According to DFT-PBEsol, baddeleyite-type (P21/c) ZrO2 with Sc substituting 6.25% of the cations, dopant-compensating vacancies on 1.56% of the O sites and additional uncompensated vacancies on 3.12% of the O sites (stress-free, one quasi-random Zr30Sc2O61 cell) (remark: not checked against measurements) has a mean static relative permittivity at constant strain of 21.0, a mean electronic dielectric constant of 6.09, a smallest principal static relative permittivity, strain-clamped of 17.7, a middle eigenvalue of the static dielectric tensor at fixed strain of 21.9 and a highest principal static relative permittivity at constant strain of 23.4.